According to DFT-PBEsol, monoclinic indium sulphide (space group #12) (remark: doubtful) has an average high-frequency dielectric constant of 8.458 and a long-wavelength refractive index n∞ averaged over polarisation directions of 2.908. Experiment gives In2S3 (β, I41/amd) an electronic permittivity of 6.5 (300 K, n-type). Experiment gives In2S3 (γ, P-3m1) a refractive index of 3.06 (300 K, As-doped).
At the DFT-HSE06 level, tetragonal AgZrMg4 (space group #123) shows an electronic density of states near the Fermi level (within about 0.2 eV) of 0.401 states/eV per atom.